{"formula": "Mo1 Ta4 Ti1", "sg": "C2/m", "xc": "HSE06 hybrid DFT", "lowest optical phonon frequency at Γ (imaginary shown as negative) [cm^-1]": 105.3}
{"formula": "RbAgH3", "sg": "I4/mmm", "xc": "PET-OMat-S (machine-learned potential)", "lowest optical phonon frequency at Γ (imaginary shown as negative) [cm^-1]": 49.71}
{"formula": "rhombohedral GeTe", "xc": "DFT-LDA", "lowest optical phonon frequency at Γ (imaginary shown as negative) [cm^-1]": 85.00}
{"formula": "Mg3Be3Se4Te2", "sg": "P3m1", "xc": "PET-MAD-S 1.6 (machine-learned potential)", "lowest optical phonon frequency at Γ (imaginary shown as negative) [cm^-1]": 30.48}